Computed values

formula, space group, system, theory, remark, surface energy σ [J m-2]
triclinic Ge₂OsSi₂₁O₄₈, "P1, triclinic", (101) surface, r2SCAN, -, 1.11
cubic Co₂AlGe, "Fm3̄m, cubic", (211) surface, r2SCAN, -, 1.91
rhombohedral Rb₄MgBr₆, "R3̄c, rhombohedral", (022̄1) surface, r2SCAN+rVV10, -, 0.27
Cu3Au-type Pt₃Sn, -, (110) surface, r2SCAN, -, 1.61
cubic spinel CdCr₂O₄, -, (100) surface, r2SCAN+U, -, 1.60
BaPd3Au2, Cmmm, (131) surface, r2SCAN, -, 1.09
orthorhombic ordered Mg₀.₈Cd₀.₂Se, "Cmc2₁, orthorhombic", (010) surface, r2SCAN+rVV10, -, 0.53
NaGeN, P63mc, (11-21) surface, r2SCAN+rVV10, may be polar, 1.04
rhombohedral LaLuO₂, "R3̄m, rhombohedral", (101̄4) surface, r2SCAN, -, 1.01
monoclinic Ag₈MnGa₇O₁₆, "C2/m, monoclinic", (111̄) surface, r2SCAN, -, 0.78
rhombohedral ordered Mg₀.₅Zn₀.₅O, "R3̄m, rhombohedral", (101̄4) surface, r2SCAN+rVV10, -, 1.16
K2Ga4O7, P-31m, (0001) surface, r2SCAN+rVV10, -, 1.20
tetragonal Pd₅TlP, "P4/mmm, tetragonal", (001) surface, r2SCAN, -, 1.17
Cd7BeIn16Br32, C2/m, (10-1) surface, r2SCAN, -, 0.05
orthorhombic ScNiZn, "Cmcm, orthorhombic", "(041) surface, no spin", r2SCAN, -, 1.65
CrTa2S6, C2/m, (20-1) surface, r2SCAN+rVV10, -, 0.17
monoclinic Hf₂TaC₂, "C2/c, monoclinic", (111̄) surface, r2SCAN, -, 2.52
orthorhombic CsMoN₂, "Pbcm, orthorhombic", (103) surface, r2SCAN, perhaps lowered by a distortion, 0.65
orthorhombic HfMoGe, "Pnma, orthorhombic", (210) surface, r2SCAN, -, 1.97
La3Ac, I4/mmm, (111) surface, r2SCAN, -, 0.74
tetragonal ThRhSi₃, "I4mm, tetragonal", (101) surface, r2SCAN, -, 1.58
PdSi26C27, F-43m, (111) surface, r2SCAN, -, 3.42
monoclinic Y₃SnTe₂, "C2/c, monoclinic", (101̄) surface, r2SCAN, -, 0.54
hexagonal Sc₂BiTe, "P6̄m2, hexagonal", (101̄1) surface, r2SCAN+rVV10, -, 1.04
hexagonal ZrRuAs, "P6̄2m, hexagonal", (202̄1) surface, r2SCAN+rVV10, -, 1.88
gamma-TiAl, P4/mmm, (110) surface, r2SCAN, -, 1.80
cubic KSrTbWO₆, "F4̄3m, cubic", (100) surface, r2SCAN, -, 1.07
Ta2VC2, R-3m, (01-18) surface, r2SCAN, -, 2.53
alpha-SnSe, Pnma, (100) surface, r2SCAN+rVV10, -, 0.27
Co2Ni5, C2/c, (51-1) surface, r2SCAN, -, 2.36
orthorhombic Ba₃MgTl, "Cmcm, orthorhombic", (010) surface, r2SCAN+rVV10, -, 0.31
monoclinic La₃Pt₄Ga₇, "C2/m, monoclinic", (112) surface, r2SCAN+rVV10, -, 1.20